{"compound": "ZrNb3", "space_group": "Cmmm", "system": "(010) surface, 12.0 Å film", "method": "GGA-PBEsol", "work function Φ [eV]": 4.34}